Computed values

formula & space group & case & theory & remark & log10 of the equilibrium association constant K = [XY]/([X][Y]) in dilute solution at 100 °C (pair and free-solute concentrations per host atom) & log10 of the equilibrium association constant K = [XY]/([X][Y]) in dilute solution at 400 °C (pair and free-solute concentrations per host atom) \\
\hline
cubic Cu & Fm$\bar{3}$m & interstitial-substitutional N-S pair (S on the Cu site), 108 atoms in the defect-free supercell & RPBE on rescaled r2SCAN geometries & not checked against measurements; only an order of magnitude, with no vibrational entropy & 3.1 & 2.1 \\
Al & Fm-3m & Mn-N pair (Mn on Al's site and interstitial N), 108-site supercell & PBEsol on rescaled r2SCAN geometries & not checked against measurements; takes r2SCAN's k-mesh correction, which is too large for this functional; may not be converged with the k-mesh; only an order of magnitude, with no vibrational entropy & 2.2 & 1.7 \\
cubic Ir & Fm$\bar{3}$m & pair of N atoms occupying interstitial sites, 108 atoms in the defect-free supercell & PBEsol on rescaled r2SCAN geometries & not checked against measurements; the interaction reaches far, so further shells and periodic images may matter; only an order of magnitude, with no vibrational entropy & 4.1 & 2.3 \\